DFT results

According to PBE+D3(BJ), WNbSe4 in P-6m2 has a volume of 20.5 Å³/atom.

At the DFT (PBEsol) level, AlInN2 in P3m1 (+1% uniaxial strain along [0001]) shows a volume of 13.0 Å³/atom.

According to DFT (PBE), Ba2SrHf3O9 in P4/mmm has a volume of 14.7 Å³/atom.

According to DFT (LDA), Al3Ga3NSb5 in P3m1 has a volume of 25.4 Å³/atom.